DFT results

compound & space group & case & theory & result \\
\hline
LaGd4N5 & R-3m, rhombohedral & - & r²SCAN & formation energy -1.71 eV per atom \\
K2Pt2In & Immm, orthorhombic & - & r²SCAN & formation energy -0.35 eV per atom \\
Ti3VAlSiC2 & P3m1, trigonal & - & r²SCAN & formation energy -0.77 eV per atom \\
BaFe2SeS3 & Cm, monoclinic & - & r²SCAN & mass density 4.22 g/cc; energy relative to the most stable decomposition products 8 meV atom⁻¹; cohesive energy of the solid 4.38 eV per atom \\
Cs2AgWCl6 & Fm-3m & - & r²SCAN+rVV10 & maximum atomic magnetic moment μ_max 1.80 Bohr magnetons; volume magnetization μ0M 0.00 T; ferromagnetic stabilization energy relative to the lowest competing magnetic order -5 meV per magnetic atom \\
Sr2MnO3(OH) & P2_1, monoclinic & double counting: following, kelvin: 600 & PBEsol+DMFT at 600 K & magnetic-ion character at the poorer band edge in DMFT, set to 0 if gapless or if a wide band determines the gap 56 % \\
NaCuO2 & C2/m, monoclinic & - & r²SCANh & calculated Eg (direct) 2.44 eV; mass density 4.38 g/cc; energy relative to the most stable decomposition products -76 meV atom⁻¹ \\
Cu3Mn2O4F2 & C2/m, monoclinic & - & r²SCAN+rVV10 & formation energy -1.47 eV per atom \\